Simulation summary

| Formula | Symmetry | Method | E_f [eV per atom] |
|---|---|---|---|
| Mn2CoIr | I-4m2 | r2SCAN | -0.3 |
| CaAg6Ga6 | No. 71 | r2SCAN | -0.1 |